DFT results

Ta-Au compound TaAu3 (space group P-6m2) / DFT (r2SCAN) / Fermi-level DOS including spin-orbit effects: 0.43 per eV per atom